Computed values

| Crystal | Space group | Theory | Second-order elastic constant C46 [GPa] |
|---|---|---|---|
| (H3O)(HF)F | P21/c | r2SCAN+rVV10 | 0.2 |